Computed values

Q: What does r2SCAN give for matlockite-type barium fluoroiodide?
A: The E_f is -3.20 eV/atom.

Experimentally, Ge3N4 (phase not stated) has a formation enthalpy of -61.9 kJ/mol (298 K).
Task: estimate the HSE06 result for β-germanium(IV) nitride (P6_3/m).
Answer: E_f -0.09 eV/atom

Task: estimate the r2SCAN result for RuPaH3 (Cmcm).
Answer: E_f -0.39 eV/atom

Measurements on CuBr (F-43m) find a formation enthalpy of -104.6 kJ/mol (298 K).
Q: What does r2SCAN give for gamma-CuBr (F-43m)?
A: The E_f is -0.33 eV/atom.

Task: estimate the PBEsol result for Cd2CN2F2 (P2/m).
Answer: E_f -0.86 eV/atom

Q: What does r2SCAN give for HfTaN2 (R-3m)?
A: The E_f is -1.44 eV/atom.

Task: estimate the r²SCAN+U result for Ni5Na4O10 (C2/m).
Answer: E_f -1.26 eV/atom

Task: estimate the PBE+U result for Co3V2O8 (cobalt orthovanadate) (R-3m).
Answer: E_f -1.88 eV/atom

Q: What does r2SCAN give for CeCo2Si2 (I4/mmm) (no spin)?
A: The E_f is -0.68 eV/atom.

Q: What does r2SCAN give for Ba6GeN3 (P6_3/m)?
A: The E_f is -0.56 eV/atom.

Q: What does r2SCAN give for NaCrS2 (sodium chromium disulfide) (Fd-3m)?
A: The E_f is -1.24 eV/atom.

Q: What does r2SCAN give for Au4CsGe (Cmcm) (NM calculation)?
A: The E_f is -0.11 eV/atom.

Q: What does r2SCAN give for CoMnLiAs (F-43m)?
A: The E_f is -0.24 eV/atom.

When BeCO3 (phase not stated) is measured, the formation enthalpy is -234.6 kcal/mol (298 K).
Task: estimate the PBE result for BeCO3 (beryllium carbonate) (Pma2).
Answer: E_f -1.93 eV/atom

Task: estimate the r2SCAN result for Fe2NaS3 (P2_1/m).
Answer: E_f -0.80 eV/atom

Task: estimate the r²SCANh result for K2Mn2V9O17 (P1).
Answer: E_f -2.64 eV/atom

Q: What does r²SCAN+rVV10 give for BiPoI (P3m1)?
A: The E_f is -0.36 eV/atom.

Task: estimate the PBE result for Bi2AgLi5 (I-42d).
Answer: E_f -0.46 eV/atom

Task: estimate the r²SCAN+rVV10 result for MnRhBi2 (P-3m1).
Answer: E_f -0.17 eV/atom

Task: estimate the r2SCAN result for WLaBaRbO6 (R3).
Answer: E_f -2.90 eV/atom

Task: estimate the PBE result for SnZnPd4Lu2 (I4_1/amd).
Answer: E_f -0.80 eV/atom

Q: What does r2SCAN give for SnAgSr (P-6m2)?
A: The E_f is -0.56 eV/atom.

Q: What does r2SCAN give for SnNi2Yb (Fm-3m)?
A: The E_f is -0.33 eV/atom.

Task: estimate the r2SCAN result for AlSrSi (P-6m2).
Answer: E_f -0.47 eV/atom